Compound & Symmetry & Case & Theory & Remark & Substitutional energy [eV] \\
\hline
ZrCu$_2$Ga & P6$_3$/mmc, no. 194 & niobium dopant on a zirconium site (Nb$_\text{Zr}$), 1 out of 8 & r2SCAN & - & 1.1 \\
Ti$_3$N & R-3c, no. 167 & vanadium dopant on a titanium site, 1 out of 24 & PET-MAD-S 1.6 (machine-learned potential) & - & 0.5 \\
tetragonal Pt$_2$Si & - & zinc dopant on a platinum site (Zn$_\text{Pt}$), 1 out of 16 & AM05 & doubtful: it includes the strain energy of another functional's geometry & 1.6 \\
TaW$_2$MoS$_8$ & Cm, no. 8 & arsenic dopant on a sulfur site (As$_\text{S}$) (site 1 of 8), 1 out of 32 & LDA & doubtful: it includes the strain energy of another functional's geometry & 2.3 \\